Computed values

CuAuS4 (space group P21/m) by r2SCAN shifted to the HSE06 gap → long-wavelength refractive index 3.28, electronic part of the relative permittivity (ε_el) 10.8, 589 nm refractive index 4.42, zero-frequency electronic birefringence Δn(0) 0.684, Δn at 589 nm 1.464, threshold energy for direct absorption of 1 per micrometer 1.76 eV